| formula | space group | method | D(E) averaged from about 0.4 eV below to about 0.4 eV above E_F [states/eV per atom] |
|---|---|---|---|
| Zr4AuGa | P4/mcc, no. 124 | vdW-DF-C09 | 1.214 |